[harmonic transition-state theory on r2SCAN+rVV10//rev-vdW-DF2] HCOOH* dissociation to COOH* and H* on the Ir(111) surface with 1.9 preadsorbed EtCp ligands per nm², in-plane cell area 1.61 nm² (remark: the same calculation in rev-vdW-DF2 missed its lab check on clean surfaces' barriers): log10 k_fwd (s⁻¹) at 200 °C = 7.0, log10 k_fwd (s⁻¹) at 300 °C = 7.6, log10 k_fwd (s⁻¹) at 400 °C = 8.1, log10 of the reverse rate constant in s⁻¹ at 300 °C, per site at unit coverages = 1.1
[harmonic transition-state theory on rev-vdW-DF2] Ru(acac)3(a) + O(a) = Ru(acac)2(a) + CH3C(O)2CHC(CH3)O(a) on Ru(10-11), acac: acetylacetonate (remark: this method missed its lab check on barriers; close to its periodic image, so may depend on the cell's size; the saddle is only one stage's, and another may be higher; the barrier may be far too high, as the path may not begin at the reactant's lowest pose; DFT didn't follow the whole path): log10 of the forward rate constant in site⁻¹ s⁻¹ at 200 °C and unit coverages = -7.9, log10 of the forward rate constant in site⁻¹ s⁻¹ at 300 °C and unit coverages = -4.2, log10 of the forward rate constant in site⁻¹ s⁻¹ at 400 °C and unit coverages = -1.5